First-principles data

crystal  symmetry  case  theory  remark  result
In-Ga-Zn oxide (amorphous, 2:1:1 metal atomic ratio)  -  In atom (with a share of the trapped electrons; neighbours O at 2.13, 2.15 and 2.16 Å; nearest metal Ga at 2.64 Å; 1.73 Å from the defect) at an O vacancy with one H 2.3 Å away (charge -1; as H on metal; the missing O was bonded to 1 In and 2 Ga; the metals nearest to the vacant site are Ga at 1.7 Å, In at 1.7 Å, Ga at 2.2 Å, Zn at 3.2 Å and In at 3.2 Å)  LAK ΔSCF on r2SCAN geometries  not checked against measurements; a learned potential made the glass; it may ionize in a larger cell; metals trap two of the electrons, and in HSE06 such forms are almost never as stable as charge +1; without the cell's charged background, about 0.2 eV higher per unit of positive charge  XPS chemical shift ΔE_b of the In 3d level relative to its mean in the defect-free film -0.46 eV
fluorinated m-HfO2(001) with 7.6 bridging F/nm²  -  C atom (bonded to 3 H and C; C-C 1.53 Å) of intact adsorbed ZnEt2, adsorption density 0.95 nm⁻²  HSE06 ΔSCF on r2SCAN+rVV10 geometries  not checked against measurements; one of several forms of this termination; the surface is metastable, as it has a lower form  ΔBE(C 1s) relative to the C bonded to 3 H and C in gaseous diethylzinc -0.27 eV
gaseous Co(iPr-amd)2⁻  -  anion of: bis(N,N'-diisopropylacetamidinato)cobalt  ωB97M-V//ωB97X-D3(BJ)  the ion is at best metastable  GS spin multiplicity 3
GeO2 (amorphous)  -  one H2 molecule  transition-state theory on rev-vdW-DF2 on r2SCAN+rVV10 geometries  not checked against measurements; a learned potential made the glass; uncertain by an order of magnitude or more; a real film may be far more permeable; in some cells one of the path's saddles is unconfirmed, so the barrier may be too low, or the top is approximate, as no saddle converged  log₁₀[P/(mol m⁻¹ s⁻¹ Pa⁻¹)] for the dilute gas at 25 °C, 5-cell median -19.2; log₁₀[P/(mol m⁻¹ s⁻¹ Pa⁻¹)] for the dilute gas at 200 °C, 5-cell median -16.9; log₁₀[P/(mol m⁻¹ s⁻¹ Pa⁻¹)] for the dilute gas at 400 °C, 5-cell median -15.8
clean MnO(100) surface  -  reaction Mn* + SiCl4(g) → [1 Si in Mn's place, with 2 Cl adsorbed]* + MnCl2(g) at a top Mn atom (originally bonded to 5 O), surface area of 1.35 nm² per cell  r2SCAN+rVV10  not checked against measurements  energy change of the conversion reaction -1.89 eV
bare InAs(110)  -  band of the symmetric Si-C stretch of CH3 bonded to Si (one mode per cell) at the reacting site after the step SiMe3(NMe2) → SiMe3* + NMe2*, 1.6 nm² cell  r2SCAN+rVV10  the product may have lower forms  average interatomic distance in the bonds that stretch 1.868 Å; longitudinal Cartesian force constant between the bonded atoms 14.4 eV/Å²
the reaction Al(N(CH3)2)3* → Al(N(CH3)2)2* + N(CH3)2* on Al/Sc-terminated Al3Sc(111) precovered with 2.0 (MeCp) per nm²  -  2.03 nm² cell  harmonic transition-state theory on r2SCAN+rVV10//rev-vdW-DF2  the same calculation in rev-vdW-DF2 missed its lab check on clean surfaces' barriers; the surface itself rearranges; may be too fast, as any rise to the separated fragments isn't counted  log10 k_f(200 °C) in s⁻¹ 7.4; log10 k_f(300 °C) in s⁻¹ 8.3; log10 k_f(400 °C) in s⁻¹ 9.0; log10 of the reactive sticking probability at 300 °C, assuming no blocking by the layer 0.0
gaseous WF5(NHtBu)  -  name: (tert-butylamido)pentafluorotungsten  binary-encounter-Bethe (BEB) theory on G0W0 levels//ωB97X-D3(BJ)  not checked against measurements  total electron-impact ionization cross section Q_ion(100 eV) 22.7 Å²; total electron-impact ionization cross section Q_ion(200 eV) 19.5 Å²; total electron-impact ionization cross section Q_ion(500 eV) 12.3 Å²; total electron-impact ionization cross section Q_ion(1000 eV) 7.65 Å²
ScAl  No. 221  Sn solute, chemical-potential range limited by precipitation of the pure elements or by vacancies forming spontaneously, without other compounds as competing phases  optB86b-vdW on r2SCAN geometries  the same calculation in r2SCAN missed its lab check; this route is in doubt  equilibrium activation energy for diffusion by the Al vacancy mechanism, relative to its most stable site (Sc-rich limit) 2.77 eV; Al-rich equilibrium activation enthalpy of diffusion via V_Al, with its most stable site as the zero of energy 3.72 eV
wurtzite AlN  -  Mg–Mg complex (Mg_{Al}–Mg_{Al}), charge -1, spin 1/2, about Cs symmetry, nucleus: Mg with 4 N at 2.00 to 2.07 Å, part of the defect, 2.07 Å from the atom with the most spin  r2SCAN on HSE06 geometries  -  C_Q(²⁵Mg) 9.20 MHz; ∫(ρ↑ − ρ↓) dV over the atom's Voronoi cell 0.008 electrons
monoclinic ZrO2  P21/c  Nb on Zr's site, net spin 0 μB at charge +1 and 1 μB at charge 0  r2SCAN  the host also self-traps holes; such barriers missed their lab check, and real ones can be far lower  E_b,p (classical, CC diagram, q = 0 before capture) 1.94 eV; Marcus barrier for hole capture in charge state 0 1.93 eV
Si-I  -  Bi–Pt complex (Bi_{Si}–Pt_{Si}), charge 0, spin 1/2, about Cs symmetry, nucleus: Bi with 3 Si at 2.62 to 2.63 Å and 1 Pt at 2.65 Å, part of the defect, 2.65 Å from the atom with the most spin  r2SCAN on HSE06 geometries  the ground state is unsure; the isotropic part lacks core polarization  isotropic ²⁰⁹Bi hyperfine coupling a 3747 MHz; b for ²⁰⁹Bi (A∥ = a + 2b) 142 MHz
RhAl  No. 221  free-standing (111) nanofilm (thickness 0.43 nm), conduction along [10-1] at 300 K, 5 layers of atoms, each face ending in aluminum  PBEsol + non-self-consistent spin-orbit coupling on rescaled r2SCAN geometries  not checked against measurements  ballistic conductance per width G/W at -0.2 eV relative to the Fermi level 6.09 G₀/nm; ballistic conductance per width G/W at -0.1 eV relative to the Fermi level 4.48 G₀/nm; ballistic conductance per width G/W at +0.1 eV relative to the Fermi level 3.71 G₀/nm; ballistic conductance per width G/W at +0.2 eV relative to the Fermi level 3.04 G₀/nm
initially bare α-MoO3(010), after adsorbing 10.8 HCl per nm²  -  1.29 nm² cell  r2SCAN+rVV10  a rebuilt layer, which a real surface needn't reach; from a provisional projection; the slab may be too thin  average ICOHP of the Cl-Mo bonds for added Cl coordinated to 1 Mo -4.76 eV; mean ICOBI per Cl–Mo bond, added Cl with 1 Mo neighbors 0.90
In-Ga-Zn oxide (amorphous, 3:2:1 metal atomic ratio)  -  O atom (bonded to 2 In and 1 Ga; 3.98 Å from the defect) at an O vacancy holding one H (charge +1; as H on metal; the missing O was bonded to 1 In, 2 Ga and 1 Zn; nearest metals Ga at 1.9 Å, In at 2.4 Å, Zn at 2.5 Å, Ga at 2.6 Å and Ga at 3.5 Å)  LAK on r2SCAN geometries  such values missed their lab check; a learned potential made the glass  ¹⁷O quadrupolar coupling constant C_Q 5.57 MHz
amorphous InGaZnO4 surface model (OH coverage = 6.9 nm⁻²)  -  band of the O-H stretch of OH bonded to two Zn (one mode per cell) at the reacting site before the step O-H* + HfCl4 → O-HfCl3* + HCl, in-plane cell area of 1.2 nm²  r2SCAN+rVV10  one small patch, and a learned potential made the glass  average interatomic distance in the bonds that stretch 0.965 Å; longitudinal Cartesian force constant between the bonded atoms 48.8 eV/Å²